First-principles data

formula; symmetry; functional; remark; formation energy per atom [eV per atom]
CoFe₂; Cmmm; r2SCAN; -; -0.17
In₃PAs₂; I4/mmm; r2SCAN; -; -0.13
Ca3SiF2; Cmcm; LDA; -; -2.26
GaInCs₂Se₄; C2; r2SCAN+D4; -; -1.12
Al₆In₂AgZn; Amm2; HSE06; -; 0.08
KBr3; P-1; optB86b-vdW; doubtful: it includes the strain energy of another functional's geometry; -1.18
Zn₄Sc₃Si₂; P6̄2m; r2SCAN; -; -0.61
CaBiSbF8; Cm; LDA; doubtful: it includes the strain energy of another functional's geometry; -2.97
CaCs₂O₂; P3̄m1; WC; -; -1.77
ZrSi₄C₅; P3m1; HSE06; doubtful: it includes the strain energy of another functional's geometry; -0.14
SnGe5; Imm2; rSCAN; -; 0.03
Cu5AuGa2; I4/mmm; PET-OMAD-S (machine-learned potential); -; -0.10
In₂La₂TeSe₃; Pm; BLYP; doubtful: it includes the strain energy of another functional's geometry; -1.30
In₅P₂Sb₃; I4̄m2; PET-OMat-S+D3(BJ) (machine-learned potential); -; -0.05
CdLi₂GeS₂Te₂; Fmm2; PBEsol; -; -0.63
Al₂GaScInN₅; Cm; PET-MAD-S 1.6 (machine-learned potential); -; -1.14